Calculated properties

SrCaZnGa (space group Amm2, no. 38) by HISS -> density of states within about 0.2 eV of the Fermi level 0.559 states/eV per atom, mean Fermi velocity 4.901 10⁵ m/s
CuAl4Si (space group R-3m), on the lattice of PtAl4Si by HSE -> density of states within about 0.2 eV of the Fermi level 0.272 states/eV per atom
Rh2ZnGe (space group P4/mmm, no. 123) by HSE12s -> density of states within about 0.2 eV of the Fermi level 0.298 states/eV per atom, mean Fermi velocity 5.553 10⁵ m/s
TaNb (space group P21/m) by r²SCAN -> density of states within about 0.2 eV of the Fermi level 1.331 states/eV per atom, mean Fermi velocity 4.176 10⁵ m/s, Drude plasma energy (mean over directions) 7.414 eV, resistivity times mean free path, ρλ (mean over directions) 5.215 10⁻¹⁶ Ω m²
YGe3 (space group Cmcm, no. 63) by HSE -> density of states within about 0.2 eV of the Fermi level 0.255 states/eV per atom
MnRh2Ga (space group Fm-3m, no. 225), under uniaxial strain of +1.5% in the [001] direction, other dimensions fixed by HSE -> density of states within about 0.2 eV of the Fermi level 0.261 states/eV per atom, spin polarisation near the Fermi level -0.04 %, largest spin moment on one atom 4.242 μB, energy relative to the unstrained cell 2.696 meV/atom, uniaxial stress, positive in tension 4.058 GPa
C15 NaPt2 by r²SCAN+SOC (remark: doubtful) -> density of states within about 0.2 eV of the Fermi level 0.429 states/eV per atom
Ti2Pd2NiCuZn2 (space group P-4m2, no. 115) by LDA -> density of states within about 0.2 eV of the Fermi level 0.792 states/eV per atom
HfIrAuIn (space group F-43m, no. 216), at the lattice parameters of HfIrCuIn by GGA-PBEsol -> density of states within about 0.2 eV of the Fermi level 0.514 states/eV per atom, mean Fermi velocity 5.424 10⁵ m/s, Drude plasma energy (mean over directions) 5.125 eV, resistivity times mean free path, ρλ (mean over directions) 11.30 10⁻¹⁶ Ω m²
Ca2LaP2 (space group R-3m, no. 166) by LDA (VWN) -> density of states within about 0.2 eV of the Fermi level 0.390 states/eV per atom
ordered SnTe0.75Se0.25 (space group C2, no. 5) by LAK -> density of states within about 0.2 eV of the Fermi level 0.222 states/eV per atom
KSmSe2 (space group R-3m, no. 166), P = 0.5 GPa by SCAN+rVV10 -> density of states within about 0.2 eV of the Fermi level 0.582 states/eV per atom, mean Fermi velocity 0.874 10⁵ m/s, spin polarisation near the Fermi level 99.99 %, largest spin moment on one atom 5.087 μB